When the vapor-phase conversion of Co(CH2CHCH2)(CO)3 and SiH2Cl2 into CoH(CO)3 and SiHCl2CH2CHCH2 by exchange of ligands is calculated with r2SCAN-D4//ωB97X-D3(BJ) (remark: not checked against measurements; part of the path wasn't followed, so the barrier may be higher), the ΔH‡(298 K) relative to separated reactants on the singlet surface is 111.3 kJ/mol.
When β-phase Si3N4(10-10) with 4.5 NH2 and 4.5 NH per square nanometre and NH3 adsorbed on it (coverage 0.76 per nm², intact) is calculated with ωB97M-V//r2SCAN+rVV10 (remark: not checked against measurements), the energy of adsorption, negative when adsorption is favorable is -0.38 eV.
We ran r2SCAN+rVV10 on amorphous SiO2 bearing 4.1 OH per nm², with adsorbed TiBr4 (coverage 0.69 per nm², intact) (remark: this method missed its lab check; one small patch, and a learned potential made the glass; the surface is metastable, as it has a lower form) and found that its energy of adsorption, negative when adsorption is favorable is -0.71 eV.
We ran ωB97M-V//ωB97X-D3(BJ) on the gas-phase dissociative ionization e⁻ + PH(NH2) → PH⁺ + NH2 + 2 e⁻ (remark: not checked against measurements; a structure keeps a stray imaginary mode) and found that its thermochemical threshold E_th(0 K) is 13.35 eV.
We ran harmonic transition-state theory on optB88-vdW//rev-vdW-DF2 on CHCHCHCHCH(ads) → CHCHCHCHC(ads) + H(ads) on the Rh(111) surface (remark: the same calculation in rev-vdW-DF2 missed its lab check on barriers) and found that its log10 of the rate constant of the forward reaction in s⁻¹ at 200 °C is 10.0, its log10 of the rate constant of the forward reaction in s⁻¹ at 300 °C is 10.6, its log10 of the rate constant of the forward reaction in s⁻¹ at 400 °C is 11.0 and its log10 k_b (s⁻¹ per site, unit coverages) at 300 °C is 8.0.
When a freestanding HfO2 membrane with (110) faces and 8 cation layers, derived from the monoclinic P21/c polymorph (with 1 H2O taken up on each face per 38 Å² cell) is calculated with one-shot HSE06 on r2SCAN+rVV10 orbitals and geometries (remark: not checked against measurements; sensitive to the arrangement of H; the k-mesh can miss a band edge), the mean IE of the two faces is 7.59 eV, the electron affinity averaged over both surfaces is 1.76 eV and the calculated band gap (counting any surface states) is 5.83 eV.
When an ordered monolayer of the sulfonic acid C18H38O3S (R-SO3H → RSO3* + ½ H2, R = octadecyl) on bare Mo(110) (4.77 molecules per nm², 1 per cell) is calculated with r2SCAN+rVV10 on rev-vdW-DF2 geometries (remark: not checked against measurements), the average reaction energy per adsorbate (uncoated surface and gas as reference, negative = favourable) is -4.25 eV and the bare-substrate work function is 4.76 eV.
When the process SbFBr(g) + e⁻ → SbBr(g) + F⁺(g) + 2e⁻ is calculated with r2SCAN-D4//ωB97X-D3(BJ) (remark: not checked against measurements), the thermochemical threshold E_th(0 K) is 21.87 eV.
When a Zn atom (bonded to 4 O at 1.97 to 2.06 Å) in amorphous In-Zn-O with In:Zn = 1:3 (defect-free, quenched sample 3) is calculated with HSE06 on r2SCAN geometries (remark: such values missed their lab check; a learned potential made the glass; the sign means little, as η is near 1), the ⁶⁷Zn quadrupole coupling constant (C_Q) is 19.0 MHz.
When CH3Cl(ads) on the mixed Si–Ti termination of C54-TiSi2(131) (unit cell edges a < b < c) is calculated with r2SCAN+rVV10//rev-vdW-DF2 (remark: the same calculation in rev-vdW-DF2 missed its lab check), the E_ad (negative = bound) is -1.01 eV and the formation energy (gas-phase references: CH4, HCl, H2) is -0.07 eV.
When Hf-doped wurtzite Al0.75Sc0.25N with Hf on 6.25% of cation sites and charge-compensating vacancies on 2.08% of cation sites ((0001) film at -2% biaxial strain, one quasi-random Al32Sc12Hf3N48 cell) is calculated with DFT (LDA) (remark: not checked against measurements), the a-axis length is 3.193 Å and the c-axis length is 4.975 Å.
We ran r2SCAN-D4//ωB97X-D3(BJ) on the dipolar dissociation (DD) channel e⁻ + SnO(OH) → [OH]⁻ + [SnO]⁺ + e⁻ (gas phase) (remark: not checked against measurements) and found that its thermochemical threshold E_th(0 K) is 9.98 eV.
We ran DD-RSH-CAM on a germanium-for-tantalum substitution (Ge(Ta)) in ferroelectric TaLiO3 (R3c, rhombohedral) (remark: this charge state isn't settled) and found that its minimum Ge–O interatomic distance in charge state +3 is 1.72 Å, its Δr(Ge) from the lattice site, q = +3 is 0.68 Å, its minimum Ge–O interatomic distance in charge state -1 is 1.85 Å, its Δr(Ge) from the lattice site, q = -1 is 0.01 Å, its minimum Ge–O interatomic distance in charge state -3 is 1.99 Å and its Δr(Ge) from the lattice site, q = -3 is 0.21 Å.
When Fe migration by the vacancy mechanism in TiN (Fm-3m) (on Ti's site, paired with a vacancy of Ti) is calculated with RPBE on r2SCAN geometries (remark: the same calculation in r2SCAN missed its lab check), the extrinsic diffusion activation energy (fixed vacancy concentration) is 2.74 eV.
When the gas-phase reaction Bi(vinyl)Cl2 → BiCl2 + vinyl is calculated with a collision-limit estimate on PBE0-D3(BJ) (remark: not checked against measurements), the log10 of an upper bound on the high-pressure rate constant in s⁻¹ at 200 °C is -6.7, the log10 of an upper bound on the high-pressure rate constant in s⁻¹ at 300 °C is -2.3 and the log10 of an upper bound on the high-pressure rate constant in s⁻¹ at 400 °C is 0.8.
We ran r2SCAN ΔSCF on HSE06+D3(BJ) geometries on a W atom (bonded to 6 Se at 2.52 Å; 3.2 Å into the monolayer WSe2 from the interface) in a stack of h-BN on monolayer WSe2 (remark: atoms' shifts narrowly missed their lab check; one small model of the interface) and found that its core-level W 4f binding-energy shift (relative to the mean line inside the monolayer WSe2) is 0.00 eV.
We ran HSE06-D3(BJ) on r2SCAN+rVV10 geometries on an antiparallel bilayer of MgCl2 on H-MoTe2 sliding from AbA BaC to AbA CbA stacking (sites lettered from the bottom, anions in capitals, strained to a common lattice) (remark: not checked against measurements) and found that its change in the electrostatic potential jump, upper minus lower vacuum is 23.3 mV and its switchable 2D polarisation (half the magnitude of the change in vertical dipole per unit area) is 0.103 pC/m.
We ran ωB97M-V//ωB97X-D3(BJ) on gaseous SnClBr3 (name: tribromochlorotin) and found that its Br 4p component of the MO emptied upon vertical ionization is 99 % and its root-mean-square (RMS) radius of the orbital from which the electron is removed in vertical ionization is 2.1 Å.
When a carbon-for-zirconium substitution (C(Zr)) in ZrO2 (P42/nmc, tetragonal) (with the pure elements as reservoirs) is calculated with r2SCAN with HSE06 band edges (remark: not checked against measurements), the E_form (E_F at midgap) is 9.42 eV and the preferred defect charge q with the electron chemical potential at mid-gap is 0.00 e.
When the aluminum–nickel neutral-atom pair in isolation (lowest electronic state found) is calculated with scalar-relativistic r2SCAN, the energy difference ΔE between the second-lowest and lowest electronic configurations found at a separation of 0.6 Å is 0.96 eV, the energy difference ΔE between the second-lowest and lowest electronic configurations found at a separation of 0.8 Å is 0.94 eV, the energy difference ΔE between the second-lowest and lowest electronic configurations found at a separation of 0.9 Å is 0.12 eV, the energy difference ΔE between the second-lowest and lowest electronic configurations found at a separation of 1 Å is 0.09 eV, the energy difference ΔE between the second-lowest and lowest electronic configurations found at a separation of 1.1 Å is 0.23 eV and the energy difference ΔE between the second-lowest and lowest electronic configurations found at a separation of 1.2 Å is 0.55 eV.
When the reaction AcOH → OAc* + H* (by O-H scission; AcOH = acetic acid) on amorphous WO3 with 4.1 OH per nm² (a model of tungsten's native oxide) (1.46 nm² cell) is calculated with HSE06-D3(BJ)//r2SCAN+rVV10 (remark: not checked against measurements; one patch of a glass that a learned potential made), the reaction energy with the products still adsorbed, referenced to the separated reactants is -0.65 eV.
We ran RPBE on Ni substituting for Si at the asymmetric 104° grain boundary (2 -3 5)/(-1 0 -1) in MnP-type NiSi (lowest arrangement found, 3.16 antisite atoms per nm²) (remark: not checked against measurements; a lower structure may exist) and found that its mean segregation energy E_seg per antisite atom referenced to a substitutional site in bulk NiSi (negative = favorable) is -1.47 eV.
We ran DFT-PBEsol on polar orthorhombic (Pca21) ZrO2 with Sc on 6.25% of the cation sites and F on 3.12% of the anion sites (stress-free, one quasi-random Zr30Sc2O62F2 cell) (remark: not checked against measurements) and found that its a-axis length is 5.254 Å, its b-axis lattice parameter is 5.048 Å and its c-axis length is 5.075 Å.
We ran r2SCAN-D4/SMD//B3LYP-D4 with no outer waters on [Cu(H2O)4]⁺(aq) + NH2OH(aq) ⇌ [Cu(NH2OH)(H2O)3]⁺(aq) + H2O (ligand, in any protonation state: hydroxylamine) (remark: the same calculation in ωB97M-V/SMD missed its lab check; the method's mean absolute error on like measurements is 8.8 log units) and found that its binding constant expressed as log10 K at 25 °C is 7.0.